Simulation summary

tetragonal Al2TeS2 in I41md, No. 109 / HSE06 / calculated E_g (direct): 3.68 eV
orthorhombic CaLiSb in Pnma, No. 62 / HSE06 / calculated electronic band gap: 1.2 eV